DFT results

Within r2SCAN+rVV10//rev-vdW-DF2, the reaction Ru(C6H6)(chd)* → Ru(cyclo[CCHCHCHCHCH])(chd)* + H* on Al-terminated RuAl(100) precovered with 16.1 H per nm² (1.61 nm² cell, chd: 1,3-cyclohexadiene) (remark: the same calculation in rev-vdW-DF2 missed its lab check on clean surfaces' barriers; the barrier may be too high, as the path starts above the reactants' lowest state) is found to have an activation barrier from the adsorbed reactant of 1.95 eV.
The reaction La-O + CH3OH → La-OCH3 + H-O of one molecule with one La-O bond in non-crystalline LaAlO3 (at a 2.33 Å La–O bond taken as representative, attacked La coordinated to 7 O, leaving O to 1 Al and 2 La at angles of 98° and 131° to the bond, FS) was studied in r2SCAN+rVV10 (remark: a learned potential made the glass; other bonds change too; the attacked bond doesn't fully break), where its distance from the attacked La to the leaving O equals 2.62 Å, its distance from the attacked La to the molecule's O equals 2.74 Å, its distance from the molecule's O to the transferred H equals 3.22 Å and its distance from the leaving O to the transferred H equals 0.97 Å.
Within PBEsol on HSE06 geometries, the complex formed by a Mg atom occupying a Hf lattice site and a Mg atom occupying a Hf lattice site (MgHf–MgHf) in ferroelectric orthorhombic HfO2 (charge -1, spin 1/2, about C1 symmetry, nucleus: O with 1 O at 1.33 Å, 2 Mg at 2.25 to 2.30 Å and 1 Hf at 2.50 Å, 1.33 Å from the atom with the most spin) (remark: this charge is never the stable one; the electron may be partly the host's own) is found to have an isotropic ¹⁷O hyperfine coupling a of -12.2 MHz, an axial ¹⁷O hyperfine coupling b (A∥ = a + 2b) of -60.9 MHz and a net spin on the atom (in its Voronoi cell) of 0.359 electrons.
The reaction O-Al(NMe2)2* + NH3 → O-Al(NH2)(NMe2)* + HNMe2 (co-reactant's ligand exchange; following O-H* + Al(NMe2)3 → O-Al(NMe2)2* + HNMe2; the grafted Al is bonded to one O and one OH of the surface) on low-cristobalite SiO2(101) carrying 4.9 single (Q³) SiOH groups per 100 Å² (1.63 nm² supercell) was studied in HSE06-D3(BJ)//r2SCAN+rVV10 with a ωB97M-V cluster correction (remark: r2SCAN+rVV10 missed its lab check on barriers; a higher saddle may lie on the way; the saddle covers only a later part of the step; the saddle covers only part of the step), where its reverse barrier (from the adsorbed products) equals 0.29 eV.
Within DFT-r2SCAN, an O atom (bonded to 2 In and 2 Zn; 3.71 Å from the defect) at interstitial H (charge -1; as a hydroxyl; nearest metals Zn at 2.5 Å, Zn at 2.6 Å, Zn at 2.7 Å, Zn at 2.7 Å and In at 2.9 Å) in amorphous In-Zn oxide (In:Zn = 1:3) (remark: such values missed their lab check; a learned potential made the glass; it may ionize in a larger cell; metals trap two of the electrons, and in HSE06 such forms are almost never as stable as charge +1; includes a lasting rearrangement of the glass) is found to have a quadrupole coupling C_Q of ¹⁷O of -2.45 MHz and a field-gradient asymmetry η of 0.76.
a 5-layer stack of H-MoTe2 in AbA BcB CaC BcB AbA stacking (stacking sequence read from the bottom up, capital letters denote anions) was studied in DFT (LDA) (remark: not checked against measurements), where its mean electrostatic potential at layer 2's atoms minus layer 1's (from the bottom) equals -54.7 mV, its mean electrostatic potential at layer 3's atoms minus layer 2's (from the bottom) equals -63.4 mV, its mean electrostatic potential at layer 4's atoms minus layer 3's (from the bottom) equals 63.4 mV and its mean electrostatic potential at layer 5's atoms minus layer 4's (from the bottom) equals 54.7 mV.
Within HISS + one-dimensional multiphonon theory with HSE06 coupling, a Ti monovacancy (VTi) in anatase TiO2 (M_tot = 2 μ_B at q = 0, M_tot = 1 μ_B at q = -1, metastable state at q = -1) (remark: one charge is never the lowest (negative U); the host also self-traps holes; other routes probably dominate; such values missed their lab check badly, and real capture can be far faster) is found to have a direct multiphonon capture cross-section at 300 K (hole capture at charge -1) of 3.3e-17 cm².
hexagonal SiC (4H, P6₃mc) with 1.3×10²¹ Be atoms/cm³ occupying 2.78% of the C positions (charge-neutral periodic doping, quasicubic site bonded to 4 silicon atoms, cell fixed to the undoped r2SCAN lattice, dopant site symmetry 3m, no spin-orbit interaction) was studied in TASK on r2SCAN geometries (remark: not checked against measurements; another form is close in energy, and other methods may prefer it; the valence band edge is ill-defined), where its calculated mean energy of the lowest majority-spin impurity band in the gap (above the valence band edge) equals 0.17 eV, its calculated bottom of the lowest majority-spin impurity band in the gap (above the valence band edge) equals -0.19 eV, its calculated top of the lowest majority-spin impurity band in the gap (above the valence band edge) equals 0.66 eV, its filling of the lowest majority-spin impurity band in the gap equals 100 %, its share on Be of the lowest majority-spin impurity band in the gap equals 24 % and its share on Be's neighbors of the lowest majority-spin impurity band in the gap equals 28 %.